Simulation summary

[r2SCAN meta-GGA] Ti₃InCN (space group P3̄m1): interband ε2 (3 eV) = 12, interband ε2 (5 eV) = 9.1
[r2SCAN meta-GGA] Ca₅Ga₂Al (space group I4/mcm): field gradient Vzz (Ga) = -7.36 ×10²¹ V/m², field gradient's asymmetry (Ga) = 0.21, quadrupole coupling size (Ga) = 30.4 MHz, highest NQR line (Ga) = 15.3 MHz, field gradient Vzz (Al) = 0.45 ×10²¹ V/m², field gradient's asymmetry (Al) = 0.00
[r2SCAN meta-GGA] MoNi₂Rh (space group Pmmn): states at the Fermi level = 0.91 per eV per atom
[r2SCAN+rVV10] C24H22Cl2CoN6O2 (space group P-1): bulk over shear modulus = 2.04, longitudinal sound speed = 3.68 km/s, transverse sound speed = 2.00 km/s, mean sound speed = 2.23 km/s, Debye temperature = 308 K, minimum lattice thermal conductivity = 0.92 W/(m K)
[r2SCAN meta-GGA] CaMg₃Au (space group P2₁/m): states at Fermi level with spin-orbit coupling = 0.50 per eV per atom
[r2SCAN meta-GGA] LaAu₄ZnAl₂ (space group R3̄m): states at Fermi level with spin-orbit coupling = 0.38 per eV per atom
[r2SCAN+U] Ho₂NiB₄O₁₀ (space group P2₁/c): field gradient Vzz (Ni) = -6.07 ×10²¹ V/m², field gradient's asymmetry (Ni) = 0.77, quadrupole coupling size (Ni) = 23.8 MHz, highest NQR line (Ni) = 13.0 MHz
[r2SCAN meta-GGA] La₂Pd₃AgZn₄ (space group P4̄m2): interband ε2 (0.5 eV) = 91, interband ε2 (0.75 eV) = 58, interband ε2 (1 eV) = 39, interband ε2 (1.25 eV) = 24, interband ε2 (1.5 eV) = 15, interband ε2 (2 eV) = 11
[r2SCAN+U] Na14Fe2O9 (space group P-1): net moment = 0.32 μB/atom
[HSE06 hybrid DFT] Ni3Mn2W(PO4)6 (space group P1): computed band gap = 0.57 eV
[r2SCAN meta-GGA] antiperovskite Dy₃AlC: permittivity at 633 nm (ε1) = 12, permittivity at 633 nm (ε2) = 17
[r2SCAN meta-GGA] Ti₂AsN (space group R3m): mean Bader charge (Ti) = 1.54 e, mean Bader charge (As) = -1.19 e, mean Bader charge (N) = -1.89 e
[r2SCAN meta-GGA] Sc8PdAu2 (space group C2/m): states at the Fermi level = 0.44 per eV per atom
[r2SCAN meta-GGA] Tl₃HSe₂O₈ (space group C2/m): mean electron mass = 1.30 m_e
[r2SCAN meta-GGA] Co₅Ir₂ (space group C2/m): energy of formation = 0.04 eV/atom
[r2SCAN meta-GGA] Zr₂Pd₉Zn (space group P4/mmm): mean Bader charge (Zr) = 1.82 e, mean Bader charge (Pd) = -0.46 e, mean Bader charge (Zn) = 0.52 e
[r2SCAN meta-GGA] MnFe₂Co₃ (space group P4/mmm): states at the Fermi level = 0.15 per eV per atom
[r2SCAN+rVV10] Sc(NH₃)(NH₂)F₂ (space group P2₁/c): mean electron mass = 11.00 m_e
[r2SCAN meta-GGA] CaH2P2O7 (space group C2/c): field gradient Vzz (Ca) = -3.59 ×10²¹ V/m², field gradient's asymmetry (Ca) = 0.92, quadrupole coupling size (Ca) = 3.54 MHz, highest NQR line (Ca) = 0.689 MHz, field gradient Vzz (H) = 2.34 ×10²¹ V/m², field gradient's asymmetry (H) = 0.13
[r2SCAN meta-GGA] Y₃ScZn₈ (space group R3m): electrons per atom (filled shells, Y 4d) = 2.7, band centre from the Fermi level (filled shells, Y 4d) = -1.95 eV, electrons per atom (filled shells, Sc 3d) = 2.1, band centre from the Fermi level (filled shells, Sc 3d) = -1.41 eV, electrons per atom (filled shells, Zn 3d) = 10, band centre from the Fermi level (filled shells, Zn 3d) = -7.39 eV
[r2SCAN+rVV10] K₃ScCl₆ (space group P2₁/c): computed least direct gap = 4.43 eV
[r2SCAN+rVV10] C₂₀H₁₄F₂N₂ (space group P2₁/c): mean Bader basin volume (C) = 10.2 Å³, mean Bader basin volume (H) = 6.8 Å³, mean Bader basin volume (N) = 15.5 Å³, mean Bader basin volume (F) = 15.6 Å³
[r2SCAN meta-GGA] MnCrN2 (space group P63/mmc): shear modulus = 129 GPa, Young's modulus = 320 GPa, Poisson ratio = 0.24, density = 6.30 g/cm³, hydrostatic bulk modulus = 203 GPa, universal anisotropy index = 0.69
[r2SCAN+U+rVV10] MnIn₅Br₈ (space group R3m): electron mass (in the ab plane) = 0.56 m_e, electron mass (along c) = 1.2 m_e
[r2SCAN meta-GGA] V₃Ge₅ (space group Pnna): net moment = 0.05 μB/atom
[r2SCAN+rVV10] (NH₄)₃Zr₂(SO₄)F₉·2H₂O (space group C2/m): electron mass within layers = 36 m_e, electron density of states mass = 17 m_e, effective density of conduction states at 300 K = 1.8e+21 per cm³, distance to the next conduction band = 0.00 eV, hole mass = 25 m_e, hole mass within layers = 16 m_e
[HSE06 hybrid DFT] CuZn₂F₈ (space group C2/m): computed gap of one spin = 3.54 eV
[r2SCAN meta-GGA] Ti₂Nb₅Ru (space group Pbam): absorption of a small sphere in water (400 to 700 nm) = 12 μm²/μm³, absorption of a small sphere in water (700 to 1350 nm) = 4.0 μm²/μm³
[r2SCAN meta-GGA] YCoZn (space group Pnma): largest spin moment within a sphere = 1.40 μB, best other order less best altermagnet = -39 meV per magnetic atom
[r2SCAN+rVV10] GeSb₂Se₄ (space group R3m): mean electron mass = 0.41 m_e
[r2SCAN meta-GGA] Ag₅Zn₆ (space group Immm): shear modulus = 24.3 GPa, Young's modulus = 67.3 GPa, Poisson ratio = 0.38, density = 8.81 g/cm³, hydrostatic bulk modulus = 94.1 GPa, universal anisotropy index = 1.6
[r2SCAN meta-GGA] Ba₂Pt₄CuSn₃ (space group P4̄m2): states at the Fermi level = 0.50 per eV per atom